Computed values

According to HSEsol, MgP2 (#33) has an electronic permittivity of 6.55, a lowest optical vibration at Γ of 68 cm⁻¹ and a highest vibration at Γ, with the longitudinal shift of 491 cm⁻¹.

According to HSE06, on the structure from r²SCAN+U, YCr(BO3)2 (#148) has an electronic permittivity of 3.49.

According to HSE06, KSrLaWO6 (#134) has a calculated band gap of 4.03 eV.

According to r²SCAN+U, BaMnP2O7 (P-1) has a shear modulus of 28 GPa and a Young's modulus of 72 GPa.

According to r²SCAN, BaWN3 (C2/m) has a formation energy of -0.79 eV/atom.

At the r²SCAN level, Ta4FeGa (#123) shows a largest atomic moment of 2.30 μB, a magnetisation of 0.00 T, a size of the spin polarisation at Fermi level of 0.00 % and a lead of parallel spins over the best other order of -7 meV per magnetic atom.

According to r²SCAN+U, Mn2FeWO6 (#1) has a formation energy of -2.01 eV/atom.

At the r²SCAN+rVV10, for the best-conducting or the mean polarisation level, HgSb2 (#98) (remark: above a zero of ε1 at 0.22 eV that is too damped to count) shows an energy of the lowest plasmon for the best-conducting or the mean polarisation of 13.30 eV.